When InTlCuAgSe4 (I-4) is calculated with DFT (PBEsol), the atomic volume is 26 A^3/atom.
When MgCd2ZnTe4 (I-4) is calculated with DFT (PBEsol), the theoretical band-gap energy is 1.2 eV.